Q: What does detailed balance with unit sticking on RPBE//rev-vdW-DF2 give for H2O adsorbed on the TiSi2 (131) facet terminated by silicon and titanium (C54 structure, a axis shortest, c axis longest) (remark: the same calculation in rev-vdW-DF2 missed its lab check on binding energies)?
A: The log10 of the desorption rate constant in s⁻¹ (200 °C) is 8.0, the log10 of the desorption rate constant in s⁻¹ (300 °C) is 9.2 and the log10 of the desorption rate constant in s⁻¹ (400 °C) is 10.0.

Q: What does RPBE//r2SCAN+rVV10 give for initially bare NiAl(110), after adsorbing 8.7 H per nm² (0.92 nm² cell) (remark: r2SCAN+rVV10 missed its lab check on level shifts)?
A: The work function is 4.14 eV and the change in work function from the unmodified surface is -0.48 eV.

Task: estimate the DFT-r2SCAN result for HfO2:Si (6.25 cat%) in the monoclinic P21/c phase (stress-free, one quasi-random Hf30Si2O64 cell) (remark: not checked against measurements).
Answer: mean optical permittivity 4.46

Q: What does HSE06 ΔSCF on r2SCAN+rVV10 geometries give for a surface Hf atom (bonded to 6 O, and to N of the adsorbate; 1.2 Å below the adsorbate-free surface's top heavy atom) beside reacted SiH2(NHtBu)2 (split into C4H12NSi (on Hf and O) and C4H10N (on Hf)) on bare monoclinic-phase HfO2 (-111) substrate (coverage 0.76 per nm²) (remark: its lab check passed, but had no case like this; its calibration, in a metal, may not carry over; other products may be lower; less sure for a transition metal in a compound)?
A: The core-level Hf 4f7/2 binding energy (from the vacuum level of the adsorbate-free surface, calibrated to one measured line) is 21.08 eV.

Task: estimate the r2SCAN ΔSCF on r2SCAN+rVV10 geometries result for an N atom (in ClH7HfN3Si; bonded to H, Si and Hf) of the adsorbed product of the step Hf-N-H* + SiH2Cl2 → Hf-N-SiH2Cl* + HCl (earlier: HfCl4 binds at N-H and loses Cl as HCl, then NH3 replaces the grafted group's Cl with NH2, releasing HCl (three times)) on β-Si3N4 (0001) facet functionalized with NH2 at 6.0/nm² and NH at 6.0/nm² (coverage 0.67 per nm²) (remark: its lab check passed, but had no case like this; the product may have lower forms).
Answer: core-level N 1s binding energy (from the vacuum level of the adsorbate-free surface, calibrated to one measured line) 399.91 eV, core-level N 1s binding-energy shift (relative to the substrate's own line) -0.51 eV, initial-state part of the N 1s shift (relative to the substrate's own line) -0.75 eV and final-state (screening) part of the N 1s shift (relative to the substrate's own line) 0.24 eV

Q: What does r2SCAN+rVV10 give for an α-In2Se3-type monolayer of In2S3 (at -4% biaxial strain, uniform polarization reversal at fixed lattice) (remark: not checked against measurements; rough)?
A: The barrier out of a deeper well on the path is 149 meV per 5-atom cell.

Task: estimate the scalar-relativistic Hartree-Fock result for an isolated pair of neutral B and Ag atoms (lowest electronic state found, relative to the separate atoms) (remark: not checked against measurements).
Answer: interaction energy (0.9 Å apart) 59.13 eV, interaction energy (1 Å apart) 35.97 eV, interaction energy (1.1 Å apart) 22.46 eV, interaction energy (1.2 Å apart) 14.30 eV, interaction energy (1.3 Å apart) 9.198 eV and interaction energy (1.4 Å apart) 5.901 eV

Task: estimate the PBE0-D3(BJ)//ωB97X-D3(BJ) result for the gas-phase reaction e + Si(NCO)2 → NCO⁺ + Si(NCO) + 2e (remark: not checked against measurements).
Answer: thermochemical threshold energy at 0 K 16.39 eV

Q: What does DFT-HSE06 give for the As_i defect in ordered Hf0.5Zr0.5O2 [Pc, monoclinic] (an ordered alloy, in the lowest form on its migration path) (remark: a rival form or path lies close; not checked against measurements)?
A: The relaxation volume (charge -1, Fermi level at the valence band top) is 22.8 Å³ and the relaxation volume (charge -1, Fermi level at the conduction band bottom) is 21.0 Å³.

Task: estimate the optB88-vdW//rev-vdW-DF2 result for the reaction SiH3OC(CH3)(CHC(CH3)(O))* → acac* + SiH3* on Ni/Si-terminated NiSi(111) (acac: acetylacetonate) (remark: the same calculation in rev-vdW-DF2 missed its lab check).
Answer: energy of the transition state relative to the gas-phase reactant -1.80 eV

Task: estimate the rev-vdW-DF2 result for Si-terminated IrSi(011) bearing an OH adlayer (axes b < a < c) (1.57 nm² cell) (remark: not checked against measurements; the surface itself rearranges; at best metastable in rev-vdW-DF2; may be far too high, as forms that rebuild the surface were set aside; the thin slab's top layer has slid).
Answer: mean formation energy per adsorbate (15.9 per nm², against H2O(g) and H2(g)) -0.46 eV

Task: estimate the r2SCAN+rVV10 result for pseudomorphic Nb on Au(110).
Answer: biaxial misfit strain (positive if stretched) (against fcc (110) at the same volume per atom) -1.2 %

Q: What does RPBE + defect scattering theory give for the V_Al defect in Al3Ta [I4/mmm, tetragonal] (the 2b Al site, D022 structure) (remark: not checked against measurements; only the initial slope, as a whole at.% may add far less; spin-orbit coupling would change it)?
A: The residual resistivity in the dilute limit (averaged over directions) is 64.7 μΩ cm per at.%.

Q: What does DD-RSH-CAM give for the C_i defect in trigonal Te (remark: a lower state may be missing; a charge may not be stable; this method missed its lab check)?
A: The highest stable charge is 2 e.

Task: estimate the ωB97X-D3(BJ) result for the gas-phase reaction SiHCl3 + CH3OH → SiCl3OCH3 + H2.
Answer: Si-H distance (reacting bond in the first reactant) 1.47 Å, Si-H Mayer bond order (reacting bond in the first reactant) 0.94, Hirshfeld charge on the Si in the first reactant 0.35 e, H-O distance (reacting bond in the second reactant) 0.96 Å and H-O Mayer bond order (reacting bond in the second reactant) 0.98

Q: What does ωB97M-V//ωB97X-D3(BJ) give for an intermediate of the gas-phase ligand exchange MoO2F2 + AlH3 → MoH(O)2F + AlH2F (singlet, whose only reacting bonds are the old Mo-F and the new Mo-H, off the path) (remark: not checked against measurements)?
A: The enthalpy at 298 K relative to the separated reactants is -111.5 kJ/mol.

Q: What does rev-vdW-DF2 give for an ordered monolayer of the phosphonic acid C18H39O3P (R-PO(OH)2 → RPO3H* + ½ H2, R = octadecyl) on bare Ta(110) (remark: not checked against measurements; a small difference, which magnifies errors)?
A: The reaction energy per added molecule (on going from 3.72 to 4.35 per nm², negative if favourable) is -3.8 eV and the reaction energy per added molecule (on going from 4.35 to 5.21 per nm², negative if favourable) is -3.8 eV.

Q: What does ωB97X-D3(BJ) give for gaseous TeCl (name: tellurium monochloride)?
A: The Te-Cl distance is 2.303 Å.

Task: estimate the DFT-PBEsol result for wz-Al0.67Sc0.33N:Mg,Hf with 2.08% Mg and 2.08% Hf as percentages of all cation sites (stress-free, one quasi-random Al30Sc16HfMgN48 cell) (remark: the same calculation in r2SCAN+rVV10 missed its lab check).
Answer: optical permittivity perpendicular to c 5.46 and optical permittivity along c 5.80

Task: estimate the DFT-HSE06 result for a nearest-neighbor B_Si–N_Si pair in Si (charge -1, spin 1/2, about C3v symmetry, nucleus: Si with 4 Si at 2.35 to 2.36 Å, 3.42 Å from the atom with the most spin, mean of 3 alike) (remark: sensitive to the k-mesh; the isotropic part lacks core polarization).
Answer: isotropic ²⁹Si hyperfine coupling a -54.7 MHz and axial ²⁹Si hyperfine coupling b (A∥ = a + 2b) -2.93 MHz

Task: estimate the HSE06 on r2SCAN geometries result for GaAs:Cd (F-43m, N_Cd = 8.1×10²⁰ cm⁻³, 3.7% of Ga sites) (periodic array of neutral dopants, at the undoped r2SCAN lattice, no spin-orbit coupling) (remark: not checked against measurements).
Answer: shift of the valence band edge on doping (aligned at the host's cores) 0.180 eV, spectral weight kept by the valence band edge 88 %, share of the valence band edge on Cd 4.3 %, shift of the conduction band edge on doping (aligned at the host's cores) 0.054 eV, spectral weight kept by the conduction band edge 95 % and share of the conduction band edge on Cd 0.3 %

Task: estimate the HSE06-D3//r2SCAN+rVV10 result for HNEt2 adsorbed on α-cristobalite SiO2(101) with 4.9 single silanols per nm² (coverage 0.61 per nm², reacted: C4H12N (with H from the surface, unbound)) (remark: the same calculation in r2SCAN+rVV10 missed its lab check; other products may be lower).
Answer: reactive adsorption energy from the gas (negative if exothermic) -1.01 eV

Q: What does ωB97M-V//ωB97X-D3(BJ) give for gaseous Ir(EtCp)(CO) (remark: the singlet is spin-contaminated, so the true gap may be twice this; strong spin-orbit coupling is left out)?
A: The energy of the singlet relative to the triplet is 6.8 kJ/mol.

Q: What does ωB97M(2)//PBE0-D3(BJ) give for the gas-phase reaction CoCp(C4H6) → Co(C4H6) + Cp (C4H6: butadiene) (remark: not checked against measurements; far from the other functionals; a ground state's spin is unsure)?
A: The bond dissociation enthalpy at 298 K is 599.5 kJ/mol.

Q: What does DFT-HSE06 give for interstitial H near the interface of Si3N4 on Si(001) (1.5 Å into the amorphous Si3N4 from interface 1, bonded to 1 N at charge +1, bonded to 1 Si at charge -1) (remark: one site in one model; this method missed its lab check; includes rebonding)?
A: The mass-weighted displacement ΔQ between the charge states (+1/-1) is 4.7 amu^½ Å.

Task: estimate the DFT-HSE06 result for an O vacancy (charge +1; the missing O was bonded to 1 In and 2 Zn; nearest metals In at 1.9 Å, Zn at 2.4 Å, Zn at 2.7 Å, Ga at 3.2 Å and Ga at 3.4 Å) in a-InGaZnO4 at a low density of 4.75 g/cm³ (remark: not checked against measurements; a learned potential made the glass).
Answer: energy relative to the mean of the two neighbouring charge states (positive if this form is never stable) 0.41 eV

Task: estimate the r2SCAN with a full core hole result for an O atom (of a hydroxyl; neighbours In at 2.17 Å (which has 5 O), In at 2.24 Å (6 O), In at 2.33 Å (6 O); H at 0.977 Å; 0.98 Å from the defect) at interstitial H (charge +1; as a hydroxyl; nearest metals In at 2.5 Å, In at 2.6 Å, In at 2.8 Å, Ga at 3.1 Å and In at 3.1 Å) in amorphous InGaZnO_x (In/Ga/Zn molar ratio 4/1/1) (remark: such values missed their lab check; a learned potential made the glass).
Answer: shift of the onset of the O K-edge absorption (relative to the same atom without the defect) 2.19 eV and shift of the centroid of the O K-edge absorption (relative to the same atom without the defect) 0.75 eV

Q: What does harmonic transition-state theory on rev-vdW-DF2 give for SiCl3OCH(CH2N(CH3)2)(CH3)* → dmap* + SiCl3* on Ni-terminated δ-Ni2Si(100) (b < a < c) (dmap: 1-dimethylamino-2-propoxide) (remark: this method missed its lab check on barriers; it probably has a faster way to split; DFT didn't follow the whole path)?
A: The log10 of the forward rate constant in s⁻¹ (200 °C) is 3.9, the log10 of the forward rate constant in s⁻¹ (300 °C) is 5.3, the log10 of the forward rate constant in s⁻¹ (400 °C) is 6.4, the log10 of the backward rate constant in s⁻¹ (300 °C, per site at unit coverages) is -1.4 and the log10 of the reaction probability per collision from the gas (300 °C) is 0.0.

Task: estimate the PBEsol ΔSCF on r2SCAN+rVV10 geometries result for a surface Ru atom (bonded to 6 Al and 4 Ru, and to C of the adsorbate; 0.2 Å above the adsorbate-free surface's top heavy atom) beside reacted CF3 (split into CF (on Ru) and 2 × F (on Al and Ru)) on bare, unpassivated (110) RuAl (coverage 1.00 per nm²) (remark: its lab check passed, but had no case like this; other products may be lower).
Answer: core-level Ru 3d5/2 binding-energy shift (relative to the substrate's own line) 1.12 eV

Q: What does r2SCAN+rVV10 give for (0001)-oriented wurtzite AlN between short-circuited (110)-oriented TiN electrodes (8 cation planes thick, rock-salt TiN strained to fit the film, abrupt single-domain model, planes counted from the interface that the polarization points away from) (remark: not checked against measurements; the electrode is strained by up to 6.0%)?
A: The mean cation Bader charge in cation plane 1 is 2.39 e, the mean cation Bader charge in cation plane 2 is 2.40 e, the mean cation Bader charge in cation plane 3 is 2.40 e, the mean cation Bader charge in cation plane 4 is 2.40 e, the mean cation Bader charge in cation plane 5 is 2.40 e and the mean cation Bader charge in cation plane 6 is 2.40 e.

Q: What does DFT-HSE06 give for Re_W+V_Se defect complex in free-standing 2H-WSe2 single layer (remark: a hybrid suits the metal reservoir poorly; not checked against measurements)?
A: The formation energy when neutral (from hcp Re, bcc W and solid Se) is 3.64 eV.

Task: estimate the ωB97M-V/SMD//B3LYP-D4 result for the reaction between H2O and V(O)(OH)2(OV(O)(OH)2) in water yielding two equivalents of V(O)(OH)3 (undissociated molecules at 1 mol/L in pure water, no explicit solvent) (remark: checked against only a few measurements).
Answer: Gibbs energy of reaction at 25 °C 3.1 kJ/mol and electronic energy of reaction 19.2 kJ/mol